1. SrCaRu2Ge2 (No. 99): r2SCAN electrons per atom (filled shells, Ru 4d) 7.7, band centre from the Fermi level (filled shells, Ru 4d) -2.06 eV, electrons per atom (filled shells, Ge 4s) 1.5, band centre from the Fermi level (filled shells, Ge 4s) -8.92 eV, electrons per atom (filled shells, Ge 4p) 3.2, band centre from the Fermi level (filled shells, Ge 4p) -2.98 eV
2. Ca2ScAlO (No. 123): r2SCAN electrons per atom (filled shells, Sc 3d) 1.7, band centre from the Fermi level (filled shells, Sc 3d) -1.93 eV, electrons per atom (filled shells, Al 3p) 3.4, band centre from the Fermi level (filled shells, Al 3p) -1.27 eV, electrons per atom (filled shells, O 2p) 5.2, band centre from the Fermi level (filled shells, O 2p) -5.64 eV
3. C8H6Br2CdN4 (No. 63): r2SCAN+rVV10 electrons per atom (filled shells, H 1s) 0.7, band centre from the valence band top (filled shells, H 1s) -6.14 eV, electrons per atom (filled shells, Br 4p) 5.7, band centre from the valence band top (filled shells, Br 4p) -1.05 eV
4. Sc2ZrC2 (R-3m): r2SCAN electrons per atom (filled shells, Sc 3d) 1.7, band centre from the Fermi level (filled shells, Sc 3d) -1.99 eV, electrons per atom (filled shells, Zr 4d) 2.7, electrons per atom (filled shells, C 2p) 3.4, band centre from the Fermi level (filled shells, C 2p) -2.39 eV
5. Sr3Au2 (No. 127): r2SCAN electrons per atom (filled shells, Au 5d) 9.9, band centre from the Fermi level (filled shells, Au 5d) -4.64 eV
6. Sc5Zr4N10 (No. 12): r2SCAN electrons per atom (filled shells, Sc 3d) 1.4, band centre from the Fermi level (filled shells, Sc 3d) -3.63 eV, electrons per atom (filled shells, Zr 4d) 2.1, band centre from the Fermi level (filled shells, Zr 4d) -4.09 eV, electrons per atom (filled shells, N 2p) 4.2, band centre from the Fermi level (filled shells, N 2p) -3.69 eV
7. Tl3Mg2PaS6 (No. 12): r2SCAN electrons per atom (filled shells, S 3p) 4.8, band centre from the valence band top (filled shells, S 3p) -1.98 eV
8. Sc4Cu3Au (Pmmm): r2SCAN electrons per atom (filled shells, Sc 3d) 1.9, band centre from the Fermi level (filled shells, Sc 3d) -1.97 eV, electrons per atom (filled shells, Cu 3d) 9.7, band centre from the Fermi level (filled shells, Cu 3d) -3.28 eV, electrons per atom (filled shells, Au 5d) 9.5, band centre from the Fermi level (filled shells, Au 5d) -5.48 eV
9. Rb2CaThO4 (No. 10): r2SCAN electrons per atom (filled shells, Rb 4p) 5.9, band centre from the valence band top (filled shells, Rb 4p) -10.48 eV, electrons per atom (filled shells, Th 6d) 1.5, band centre from the valence band top (filled shells, Th 6d) -2.24 eV, electrons per atom (filled shells, Th 5f) 0.7, band centre from the valence band top (filled shells, Th 5f) -1.20 eV
10. La2CuZn3Al4 (No. 115): r2SCAN electrons per atom (filled shells, La 5d) 2.5, band centre from the Fermi level (filled shells, La 5d) -2.01 eV, electrons per atom (filled shells, La 4f) 0.1, band centre from the Fermi level (filled shells, La 4f) -1.58 eV, electrons per atom (filled shells, Cu 3d) 9.7, band centre from the Fermi level (filled shells, Cu 3d) -3.18 eV
11. Y5Sb2Te2 (No. 64): r2SCAN+rVV10 electrons per atom (filled shells, Y 4d) 2.3, band centre from the Fermi level (filled shells, Y 4d) -2.44 eV, electrons per atom (filled shells, Sb 5s) 1.5, band centre from the Fermi level (filled shells, Sb 5s) -10.15 eV, electrons per atom (filled shells, Sb 5p) 3.7, band centre from the Fermi level (filled shells, Sb 5p) -3.39 eV
12. YHf2N3 (No. 164): r2SCAN electrons per atom (filled shells, Y 4d) 1.7, band centre from the Fermi level (filled shells, Y 4d) -4.00 eV, electrons per atom (filled shells, Hf 5d) 2.3, band centre from the Fermi level (filled shells, Hf 5d) -4.71 eV, electrons per atom (filled shells, N 2p) 4.1, band centre from the Fermi level (filled shells, N 2p) -5.18 eV